We ran MS-B86bl on a (110)-oriented surface of Cd2OS [Cmc21] (10.5 Å thick film) (remark: doubtful: it includes the strain energy of another functional's geometry) and found that its surface energy is 0.45 J/m2.
When a (10-10)-oriented surface of CaPtGe [P-62m] (12.1 Å thick film) is calculated with r2SCAN meta-GGA, the surface energy is 1.03 J/m2.
When a (101)-oriented surface of Sr6Sb3O2 [I4/mmm] (9.7 Å thick film) is calculated with r2SCAN meta-GGA, the surface energy is 0.58 J/m2.
We ran SevenNet-l3i5 (machine-learned potential) on a (0001)-oriented surface of eta-TiNi3 (6.2 Å thick film) and found that its surface energy is 1.82 J/m2.